Relaxed structures from a DFT study of the ligand transfer Cl* + CH3COOH → CH3COO* + HCl, which hands CH3COO to a top Ni atom (originally bonded to 5 Cl) on NiCl2(10-14)

They can include metastable forms and reference structures, such as a clean host or a free molecule. Learned potentials proposed many of the starting structures, and made any amorphous part.

A slab (C2Cl48H4Ni24O2, net moment 48 μB), relaxed in r2SCAN+rVV10 with the first 18 atoms held:
80
Lattice="12.4831 0 0 -4.6805 11.5724 0 0 0 25" pbc="T T F"
Cl 9.55 1.821 6
Cl 6.689 3.749 6
Cl 3.828 5.678 6
Cl 0.968 7.607 6
Cl -1.893 9.536 6
Cl 7.73 11.464 6
Cl 4.924 1.132 6.312
Cl 2.064 3.06 6.312
Cl -0.797 4.989 6.312
Cl 8.825 6.918 6.312
Cl 5.965 8.847 6.312
Cl 3.104 10.775 6.312
Ni 7.295 1.563 6.384
Ni 4.435 3.492 6.384
Ni 1.574 5.42 6.384
Ni -1.287 7.349 6.384
Ni 8.336 9.278 6.384
Ni 5.475 11.207 6.384
Ni 4.869 1.047 8.717
Cl 7.224 1.459 8.702
Cl -0.339 2.57 8.748
Ni 2.01 2.975 8.716
Cl 4.366 3.387 8.702
Ni -0.86 4.9 8.719
Cl 1.5 5.314 8.7
Ni 8.765 6.828 8.729
Cl -1.361 7.241 8.702
Cl 3.554 8.36 8.75
Ni 5.906 8.753 8.72
Cl 8.262 9.17 8.702
Ni 3.046 10.689 8.716
Cl 5.403 11.099 8.7
Cl 2.52 0.643 8.752
Cl 9.272 4.5 8.772
Cl 6.421 6.424 8.77
Cl 0.696 10.289 8.751
Ni 2.478 0.58 11.139
Cl 4.824 0.977 11.108
Ni -0.378 2.508 11.132
Cl 1.969 2.905 11.106
Cl -0.892 4.83 11.106
Cl 8.73 6.766 11.124
Ni 3.508 8.295 11.139
Cl 5.857 8.699 11.104
Ni 0.65 10.224 11.138
Cl 3 10.622 11.107
Cl 0.119 0.165 11.165
Cl 9.749 2.09 11.15
Ni 9.227 4.436 11.168
Cl 3.999 5.965 11.16
Ni 6.371 6.362 11.168
Cl 1.142 7.887 11.163
Cl -1.71 9.812 11.166
Cl 6.881 4.038 11.273
Ni 0.062 0.061 13.481
Ni 9.706 1.985 13.453
Cl -0.418 2.417 13.549
Ni 3.933 5.856 13.474
Cl 6.281 6.352 13.546
Ni 1.077 7.779 13.479
Ni -1.777 9.707 13.482
Cl 2.424 0.493 13.555
Cl 9.248 4.326 13.572
Cl 3.433 8.222 13.553
Cl 0.588 10.141 13.554
Ni 6.821 3.989 13.707
Cl 7.42 1.671 13.767
Cl 4.504 3.672 13.835
Cl 1.672 5.599 13.875
Cl -1.176 7.524 13.884
Cl 8.456 9.449 13.885
Cl 5.61 11.379 13.884
O 6.957 4.324 15.699
H 7.585 2.072 15.757
O 7.73 2.446 16.666
C 7.387 3.716 16.676
C 7.592 4.389 17.989
H 7.03 5.317 18.022
H 8.656 4.616 18.086
H 7.318 3.728 18.808

A slab (C2Cl48H4Ni24O2, net moment 48 μB), relaxed in r2SCAN+rVV10 with the first 18 atoms held:
80
Lattice="12.4831 0 0 -4.6805 11.5724 0 0 0 25" pbc="T T F"
Cl 9.55 1.821 6
Cl 6.689 3.749 6
Cl 3.828 5.678 6
Cl 0.968 7.607 6
Cl -1.893 9.536 6
Cl 7.73 11.464 6
Cl 4.924 1.132 6.312
Cl 2.064 3.06 6.312
Cl -0.797 4.989 6.312
Cl 8.825 6.918 6.312
Cl 5.965 8.847 6.312
Cl 3.104 10.775 6.312
Ni 7.295 1.563 6.384
Ni 4.435 3.492 6.384
Ni 1.574 5.42 6.384
Ni -1.287 7.349 6.384
Ni 8.336 9.278 6.384
Ni 5.475 11.207 6.384
Ni 4.863 1.039 8.717
Cl 7.221 1.454 8.7
Ni 2.004 2.976 8.719
Cl 4.361 3.383 8.699
Ni -0.853 4.906 8.722
Cl 1.502 5.317 8.703
Ni 8.769 6.831 8.719
Cl -1.356 7.244 8.703
Ni 5.901 8.755 8.718
Cl 8.262 9.17 8.7
Ni 3.044 10.685 8.722
Cl 5.401 11.098 8.7
Cl 2.511 0.645 8.752
Cl -0.345 2.576 8.755
Cl 9.281 4.502 8.756
Cl 6.421 6.426 8.752
Cl 3.548 8.357 8.766
Cl 0.697 10.279 8.765
Ni 2.468 0.582 11.141
Cl 4.814 0.985 11.1
Ni -0.388 2.512 11.144
Cl 1.957 2.91 11.111
Ni 9.239 4.437 11.144
Cl -0.9 4.838 11.114
Ni 6.378 6.361 11.14
Cl 8.725 6.763 11.11
Cl 5.867 8.69 11.101
Cl 3.006 10.632 11.114
Cl 0.109 0.169 11.165
Cl 9.739 2.093 11.17
Cl 6.884 4.015 11.165
Cl 4.029 5.947 11.162
Ni 3.509 8.292 11.161
Cl -1.705 9.817 11.171
Ni 0.658 10.219 11.152
Cl 1.166 7.898 11.287
Ni 0.03 0.064 13.48
Ni 9.669 1.994 13.486
Ni 6.81 3.913 13.481
Ni 3.956 5.837 13.474
Ni -1.802 9.714 13.482
Cl 2.393 0.498 13.558
Cl -0.449 2.422 13.559
Cl 9.179 4.345 13.559
Cl 6.333 6.263 13.555
Cl 3.552 8.222 13.551
Cl 0.58 10.24 13.55
Ni 1.14 7.847 13.733
Cl 7.418 1.723 13.891
Cl 4.564 3.644 13.869
Cl 1.729 5.58 13.855
Cl -1.187 7.566 13.892
Cl 8.424 9.451 13.863
Cl 5.579 11.38 13.889
H 2.234 10.127 15.201
O 1.333 8.011 15.755
O 2.391 9.966 16.15
C 1.879 8.805 16.514
C 2.031 8.535 17.971
H 1.642 7.551 18.21
H 3.085 8.608 18.242
H 1.5 9.301 18.537

A slab (C2Cl48H4Ni24O2, net moment 48 μB), relaxed in r2SCAN+rVV10 with the first 18 atoms held:
80
Lattice="12.4831 0 0 -4.6805 11.5724 0 0 0 25" pbc="T T F"
Cl 9.55 1.821 6
Cl 6.689 3.749 6
Cl 3.828 5.678 6
Cl 0.968 7.607 6
Cl -1.893 9.536 6
Cl 7.73 11.464 6
Cl 4.924 1.132 6.312
Cl 2.064 3.06 6.312
Cl -0.797 4.989 6.312
Cl 8.825 6.918 6.312
Cl 5.965 8.847 6.312
Cl 3.104 10.775 6.312
Ni 7.295 1.563 6.384
Ni 4.435 3.492 6.384
Ni 1.574 5.42 6.384
Ni -1.287 7.349 6.384
Ni 8.336 9.278 6.384
Ni 5.475 11.207 6.384
Ni 4.867 1.048 8.719
Cl 7.225 1.458 8.702
Cl -0.344 2.571 8.748
Ni 2.007 2.974 8.717
Cl 4.366 3.386 8.702
Ni -0.862 4.9 8.718
Cl 1.499 5.312 8.7
Ni 8.763 6.828 8.727
Cl -1.36 7.241 8.701
Ni 5.905 8.752 8.721
Cl 8.263 9.169 8.702
Ni 3.046 10.689 8.718
Cl 5.404 11.096 8.7
Cl 2.515 0.645 8.755
Cl 9.268 4.502 8.763
Cl 6.418 6.424 8.769
Cl 3.552 8.361 8.75
Cl 0.694 10.291 8.754
Ni 2.476 0.581 11.141
Cl 4.821 0.979 11.11
Cl 9.747 2.09 11.145
Ni -0.385 2.507 11.133
Cl 1.96 2.906 11.109
Cl -0.899 4.832 11.104
Cl 8.725 6.768 11.121
Ni 3.509 8.295 11.139
Cl 5.855 8.698 11.107
Ni 0.652 10.227 11.14
Cl 2.999 10.623 11.109
Cl 0.117 0.162 11.168
Ni 9.224 4.435 11.158
Cl 4.007 5.961 11.158
Ni 6.373 6.358 11.17
Cl 1.148 7.885 11.164
Cl -1.707 9.81 11.168
Cl 6.884 4.033 11.271
Ni 9.674 1.976 13.446
Ni 0.053 0.059 13.482
Ni 3.939 5.846 13.47
Ni 1.08 7.779 13.479
Ni -1.774 9.709 13.483
Cl 2.419 0.494 13.557
Cl -0.437 2.411 13.553
Cl 9.247 4.343 13.556
Cl 6.29 6.342 13.555
Cl 3.439 8.214 13.556
Cl 0.59 10.139 13.557
Ni 6.839 3.964 13.706
Cl 7.428 1.688 13.802
Cl 4.513 3.666 13.826
Cl 1.676 5.596 13.876
Cl -1.174 7.523 13.883
Cl 8.458 9.449 13.892
Cl 5.602 11.371 13.89
O 6.875 4.281 15.734
H 8.473 2.178 16.248
H 9.536 3.584 16.296
C 7.523 3.997 16.73
C 8.699 3.092 16.797
H 6.437 5.12 17.75
H 8.969 2.876 17.827
O 7.194 4.533 17.904

A slab (C2Cl47H3Ni24O2, net moment 48 μB), relaxed in r2SCAN+rVV10 with the first 18 atoms held:
78
Lattice="12.4831 0 0 -4.6805 11.5724 0 0 0 25" pbc="T T F"
Cl 9.55 1.821 6
Cl 6.689 3.749 6
Cl 3.828 5.678 6
Cl 0.968 7.607 6
Cl -1.893 9.536 6
Cl 7.73 11.464 6
Cl 4.924 1.132 6.312
Cl 2.064 3.06 6.312
Cl -0.797 4.989 6.312
Cl 8.825 6.918 6.312
Cl 5.965 8.847 6.312
Cl 3.104 10.775 6.312
Ni 7.295 1.563 6.384
Ni 4.435 3.492 6.384
Ni 1.574 5.42 6.384
Ni -1.287 7.349 6.384
Ni 8.336 9.278 6.384
Ni 5.475 11.207 6.384
Cl 2.509 0.638 8.743
Ni 4.864 1.04 8.714
Cl 7.223 1.452 8.702
Ni 2.001 2.972 8.714
Cl 4.361 3.38 8.699
Ni -0.857 4.903 8.728
Cl 1.502 5.314 8.701
Ni 8.768 6.827 8.726
Cl -1.36 7.243 8.703
Ni 5.907 8.761 8.721
Cl 8.263 9.171 8.702
Ni 3.046 10.687 8.718
Cl 5.402 11.099 8.702
Cl -0.347 2.578 8.757
Cl 9.282 4.504 8.77
Cl 6.418 6.436 8.755
Cl 3.558 8.358 8.754
Cl 0.696 10.282 8.752
Ni 2.464 0.571 11.125
Cl 4.811 0.967 11.1
Cl 1.969 2.898 11.098
Cl 6.871 4.035 11.134
Cl -0.897 4.845 11.123
Ni 6.371 6.361 11.148
Cl 8.718 6.764 11.122
Ni 3.51 8.29 11.143
Cl 5.858 8.692 11.118
Ni 0.649 10.218 11.14
Cl 3 10.613 11.111
Cl 0.094 0.162 11.164
Cl 9.761 2.104 11.202
Ni -0.387 2.517 11.152
Ni 9.234 4.428 11.174
Cl 4.008 5.954 11.16
Cl 1.151 7.877 11.167
Cl -1.715 9.802 11.159
Ni 6.789 3.852 13.441
Ni 0.068 0.099 13.471
Cl 2.425 0.484 13.539
Cl -0.376 2.436 13.548
Ni 3.94 5.824 13.474
Ni 1.072 7.77 13.481
Ni -1.783 9.7 13.474
Cl 7.361 1.645 13.646
Ni 9.699 1.969 13.574
Cl 9.131 4.322 13.583
Cl 6.296 6.248 13.56
Cl 3.453 8.205 13.564
Cl 0.583 10.125 13.553
Cl 4.527 3.628 13.83
Cl 1.684 5.589 13.868
Cl -1.189 7.517 13.869
Cl 8.424 9.475 13.869
O 5.869 11.569 13.88
C 10.262 0.175 15.141
O 9.799 1.28 15.485
H 5.143 9.799 15.804
H 6.808 10.264 16.055
C 5.782 10.632 16.106
H 5.535 10.951 17.115

A slab (C2Cl48H4Ni24O2, net moment 48 μB), relaxed in r2SCAN+rVV10 with the first 18 atoms held:
80
Lattice="12.4831 0 0 -4.6805 11.5724 0 0 0 25" pbc="T T F"
Cl 9.55 1.821 6
Cl 6.689 3.749 6
Cl 3.828 5.678 6
Cl 0.968 7.607 6
Cl -1.893 9.536 6
Cl 7.73 11.464 6
Cl 4.924 1.132 6.312
Cl 2.064 3.06 6.312
Cl -0.797 4.989 6.312
Cl 8.825 6.918 6.312
Cl 5.965 8.847 6.312
Cl 3.104 10.775 6.312
Ni 7.295 1.563 6.384
Ni 4.435 3.492 6.384
Ni 1.574 5.42 6.384
Ni -1.287 7.349 6.384
Ni 8.336 9.278 6.384
Ni 5.475 11.207 6.384
Ni 4.867 1.047 8.717
Cl 7.224 1.459 8.702
Cl -0.343 2.572 8.75
Ni 2.007 2.975 8.716
Cl 4.366 3.386 8.702
Ni -0.861 4.9 8.72
Cl 1.5 5.313 8.7
Ni 8.765 6.828 8.729
Cl -1.36 7.24 8.702
Cl 3.554 8.361 8.749
Ni 5.906 8.754 8.72
Cl 8.263 9.169 8.702
Ni 3.046 10.69 8.716
Cl 5.404 11.099 8.7
Cl 2.516 0.646 8.752
Cl 9.27 4.502 8.77
Cl 6.419 6.426 8.768
Cl 0.694 10.29 8.751
Ni 2.475 0.58 11.139
Cl 4.82 0.978 11.107
Ni -0.381 2.508 11.135
Cl 1.964 2.906 11.107
Cl -0.897 4.832 11.108
Cl 8.726 6.767 11.126
Ni 3.508 8.295 11.137
Cl 5.855 8.7 11.105
Ni 0.65 10.225 11.138
Cl 2.998 10.622 11.106
Cl 0.119 0.163 11.166
Cl 9.749 2.089 11.154
Ni 9.226 4.435 11.169
Cl 4.003 5.962 11.155
Ni 6.371 6.363 11.168
Cl 1.146 7.886 11.163
Cl -1.708 9.811 11.165
Cl 6.881 4.039 11.259
Ni 0.058 0.061 13.482
Ni 9.697 1.982 13.462
Ni 3.932 5.853 13.468
Ni 1.077 7.779 13.478
Ni -1.776 9.706 13.48
Cl 2.423 0.493 13.556
Cl -0.424 2.416 13.552
Cl 9.232 4.319 13.57
Cl 6.28 6.338 13.552
Cl 3.437 8.218 13.552
Cl 0.59 10.142 13.556
Cl 7.408 1.654 13.72
Ni 6.824 3.972 13.685
Cl 4.497 3.659 13.812
Cl 1.675 5.597 13.874
Cl -1.175 7.523 13.878
Cl 8.456 9.449 13.88
Cl 5.607 11.377 13.889
H 6.69 1.905 15.649
O 6.909 4.233 15.69
O 6.482 2.208 16.569
C 6.635 3.509 16.646
C 6.483 4.062 18.022
H 6.14 5.091 17.967
H 7.464 4.052 18.502
H 5.81 3.446 18.614

A slab (C2Cl48H4Ni24O2, net moment 48 μB), relaxed in r2SCAN+rVV10 with the first 18 atoms held:
80
Lattice="12.4831 0 0 -4.6805 11.5724 0 0 0 25" pbc="T T F"
Cl 9.55 1.821 6
Cl 6.689 3.749 6
Cl 3.828 5.678 6
Cl 0.968 7.607 6
Cl -1.893 9.536 6
Cl 7.73 11.464 6
Cl 4.924 1.132 6.312
Cl 2.064 3.06 6.312
Cl -0.797 4.989 6.312
Cl 8.825 6.918 6.312
Cl 5.965 8.847 6.312
Cl 3.104 10.775 6.312
Ni 7.295 1.563 6.384
Ni 4.435 3.492 6.384
Ni 1.574 5.42 6.384
Ni -1.287 7.349 6.384
Ni 8.336 9.278 6.384
Ni 5.475 11.207 6.384
Ni 4.864 1.041 8.715
Cl 7.222 1.453 8.701
Ni 2.006 2.977 8.718
Cl 4.363 3.386 8.699
Ni -0.853 4.907 8.721
Cl 1.503 5.318 8.704
Cl 6.421 6.431 8.749
Ni 8.77 6.834 8.718
Cl -1.355 7.246 8.703
Ni 5.903 8.757 8.718
Cl 8.266 9.173 8.7
Ni 3.044 10.684 8.722
Cl 5.401 11.097 8.701
Cl 2.514 0.646 8.752
Cl -0.345 2.577 8.756
Cl 9.281 4.504 8.755
Cl 3.547 8.358 8.767
Cl 0.698 10.279 8.763
Ni 2.469 0.583 11.14
Cl 4.816 0.986 11.099
Ni -0.39 2.511 11.143
Cl 1.958 2.908 11.11
Ni 9.237 4.437 11.143
Cl -0.902 4.837 11.114
Ni 6.379 6.364 11.139
Cl 8.724 6.765 11.11
Cl 5.869 8.692 11.101
Cl 3.004 10.63 11.116
Cl 0.109 0.168 11.163
Cl 9.736 2.092 11.169
Cl 6.885 4.018 11.164
Cl 4.031 5.95 11.159
Ni 3.509 8.293 11.163
Cl -1.704 9.82 11.169
Ni 0.657 10.219 11.15
Cl 1.163 7.898 11.286
Ni 0.028 0.064 13.477
Ni 9.669 1.992 13.485
Ni 6.81 3.912 13.479
Ni 3.959 5.835 13.471
Ni -1.802 9.713 13.48
Cl 2.393 0.498 13.557
Cl -0.451 2.421 13.556
Cl 9.178 4.344 13.558
Cl 6.332 6.262 13.556
Cl 3.551 8.219 13.553
Cl 0.578 10.239 13.553
Ni 1.136 7.841 13.728
Cl 1.73 5.574 13.84
Cl 7.417 1.721 13.888
Cl 4.564 3.643 13.865
Cl -1.193 7.562 13.884
Cl 8.424 9.45 13.857
Cl 5.578 11.378 13.893
H 2.185 10.124 15.224
O 1.322 7.986 15.749
O 2.356 9.948 16.169
C 1.864 8.775 16.517
C 2.014 8.485 17.971
H 1.799 7.44 18.164
H 3.018 8.75 18.3
H 1.314 9.112 18.526
